Calculated properties

GGA-PBEsol run on SnGe7 (#156), neutral Sn_Ge center (site 2 of 7), simulation box of 32 atoms finished: mean radial displacement of the defect's first coordination shell (positive outward) = 0.110 Å, maximum host-atom displacement = 0.164 Å
GGA-PBE run on TaNb3C3 (#160), neutral V_C center (site 1 of 3), (0001) biaxial strain ε = +1.5% (indexed on the ordered crystal's axes), 28 atoms per cell finished: mean radial displacement of the defect's first coordination shell (positive outward) = 0.038 Å, maximum host-atom displacement = 0.080 Å
GGA-PBE run on W3MoSi8 (#47), neutral V_W center (site 2 of 2), simulation box of 24 atoms finished: mean radial displacement of the defect's first coordination shell (positive outward) = -0.057 Å, maximum host-atom displacement = 0.071 Å
r²SCAN run on cubic Laves phase TiCo2, neutral Co_Ti center, simulation box of 24 atoms finished: mean radial displacement of the defect's first coordination shell (positive outward) = -0.045 Å, maximum host-atom displacement = 0.176 Å
r²SCAN run on alpha-cristobalite-like carbon dioxide, neutral V_C center, simulation box of 24 atoms finished: mean radial displacement of the defect's first coordination shell (positive outward) = 0.097 Å, maximum host-atom displacement = 0.136 Å
r²SCAN run on Hf4Ti3IrSi8 (#6), neutral V_Si center (site 6 of 8), simulation box of 32 atoms finished: mean radial displacement of the defect's first coordination shell (positive outward) = 0.031 Å, maximum host-atom displacement = 0.286 Å
GGA-PBEsol run on beta-silicon nitride, neutral V_N center (site 1 of 2), simulation box of 28 atoms finished: mean radial displacement of the defect's first coordination shell (positive outward) = -0.102 Å, maximum host-atom displacement = 0.201 Å
GGA-PBE run on AuAlSb4O12 (P2/m), neutral Sb vacancy (site 1 of 2), 36-atom cell finished: mean radial displacement of the defect's first coordination shell (positive outward) = 0.076 Å, maximum host-atom displacement = 0.584 Å
GGA-PBE run on Mg2Ir4GaSb (#166), neutral Mg_Sb center, simulation box of 32 atoms finished: mean radial displacement of the defect's first coordination shell (positive outward) = 0.021 Å, maximum host-atom displacement = 0.060 Å
r²SCAN run on Zr3WMo2N6 (#1), neutral W_Mo center (site 2 of 2), simulation box of 36 atoms finished: mean radial displacement of the defect's first coordination shell (positive outward) = -0.026 Å, maximum host-atom displacement = 0.033 Å
r2SCAN+D3(BJ) run on NbW2MoSe8 (#187), neutral Nb_W center, simulation box of 36 atoms finished: mean radial displacement of the defect's first coordination shell (positive outward) = 0.035 Å, maximum host-atom displacement = 0.043 Å
r²SCAN run on InAlP2 (#115), neutral V_P center (next to 4 Al), simulation box of 32 atoms finished: mean radial displacement of the defect's first coordination shell (positive outward) = -0.120 Å, maximum host-atom displacement = 0.148 Å
GGA-PBE run on W2MoGe2Si4 (#8), neutral V_W center (next to 5 Ge and 5 Si), simulation box of 27 atoms finished: mean radial displacement of the defect's first coordination shell (positive outward) = -0.051 Å, maximum host-atom displacement = 0.129 Å
r²SCAN run on InGa2As3 (#1), neutral V_Ga center (site 1 of 4), simulation box of 24 atoms finished: mean radial displacement of the defect's first coordination shell (positive outward) = -0.183 Å, maximum host-atom displacement = 0.294 Å
GGA-PBEsol run on TiSi4C5 (#160), neutral V_C center (site 3 of 5), simulation box of 40 atoms finished: mean radial displacement of the defect's first coordination shell (positive outward) = -0.040 Å, maximum host-atom displacement = 0.215 Å
GGA-PBE run on CdSnF6 (R-3), neutral Sn-on-Cd antisite, 32-atom cell finished: mean radial displacement of the defect's first coordination shell (positive outward) = 0.098 Å, maximum host-atom displacement = 0.156 Å